Calculated properties

Compound	System	Method	Remark	Result
O-site N near the a-Al2O3/a-InGa3Zn2O8 interface	6.3 Å into the amorphous InGa3Zn2O8 from interface 1, at a site bonded to 1 Ga + 2 In + 1 Zn	HSE06	one site in one model; the glass itself may hold the carrier; includes a wider rearrangement of the stack; not converged with the cell's size; an unsure charge correction; this method missed its lab check	trap energy ET − EV for the +5/+3 transition, with respect to the a-InGa3Zn2O8 valence band 2.19 eV; CTL (+5/+3) depth below the a-InGa3Zn2O8 CBM 0.67 eV; trap energy ET − EV for the +5/+3 transition, with respect to the a-Al2O3 valence band 1.97 eV; CTL (+5/+3) depth below the a-Al2O3 CBM 3.47 eV; trap energy ET − EV for the +3/-1 transition, with respect to the a-InGa3Zn2O8 valence band 2.39 eV; CTL (+3/-1) depth below the a-InGa3Zn2O8 CBM 0.47 eV
interstitial O near the interface of amorphous HfO2 on amorphous InGa3Zn2O8	0.2 Å into the amorphous InGa3Zn2O8 from interface 1, bonded to 1 Hf + 1 O + 1 Zn at charge 0, bonded to 1 Hf + 1 In + 1 Zn at charge -2	HISS	one site in one model; a metastable level in HSE06; not converged with the cell's size; the same calculation in HSE06 missed its lab check	trap energy ET − EV for the 0/-1 transition, with respect to the a-InGa3Zn2O8 valence band 2.56 eV